Computed values

TaMo4Si3 (space group C2/c), neutral Si vacancy (next to 8 Mo and 2 Si), 32-atom cell
functional: DFT (PBEsol)
density of states within about 0.4 eV of the Fermi level: 0.630 states/eV per atom

VMn3Te8, sheet
functional: DFT (PBEsol)
density of states within about 0.4 eV of the Fermi level: 0.624 states/eV per atom
spin polarisation near the Fermi level: -0.53 %
largest spin moment on one atom: 2.780 μB

Ir2Al3 (space group P-3m1), neutral Kr interstitial, 45-atom cell
functional: r²SCAN+SOC
density of states within about 0.4 eV of the Fermi level: 0.360 states/eV per atom

Ni6Ga2N (space group #225)
functional: DFT-LDA
density of states within about 0.4 eV of the Fermi level: 0.648 states/eV per atom

BaCuSnSb (space group #11)
functional: r2SCAN meta-GGA
density of states within about 0.4 eV of the Fermi level: 0.371 states/eV per atom

Sc3HfPt12 (space group P4/mmm)
functional: r2SCAN meta-GGA
density of states within about 0.4 eV of the Fermi level: 0.519 states/eV per atom

La8SbP3Te4 (space group #166), As_P center, site fraction 1/6
functional: DFT (PBEsol)
density of states within about 0.4 eV of the Fermi level: 0.427 states/eV per atom

Sc2InC (space group R-3m), Zn substituting for In, 1 in 7
functional: r2SCAN meta-GGA
density of states within about 0.4 eV of the Fermi level: 0.462 states/eV per atom

Au3Ag12Cu (space group P4/mmm), Pb substituting for Ag (site 1 of 5), 1 in 24
functional: DFT (PBEsol)
density of states within about 0.4 eV of the Fermi level: 0.301 states/eV per atom

TiNi2Al3 (space group #123), Mn_Ti center, site fraction 1/4
functional: DFT (PBEsol)
density of states within about 0.4 eV of the Fermi level: 0.552 states/eV per atom
spin polarisation near the Fermi level: 2.08 %
net spin moment of the cell: 2.354 μB
largest spin moment on one atom: 2.637 μB

FeIrRhPd (space group #99), Ir_Rh (q = 0) center, supercell size: 32 atoms
functional: SCAN
density of states within about 0.4 eV of the Fermi level: 0.933 states/eV per atom
spin polarisation near the Fermi level: -1.74 %
net spin moment of the cell: 0.131 μB
largest spin moment on one atom: 3.237 μB

MgZrPdAg (space group #216), Ag_Zr (q = 0) center, supercell size: 32 atoms
functional: HSE12
density of states within about 0.4 eV of the Fermi level: 0.486 states/eV per atom